V4Mn3Ru (space group Pmmm) / DFT-r2SCAN / ruthenium site moment: 0.64 Bohr magnetons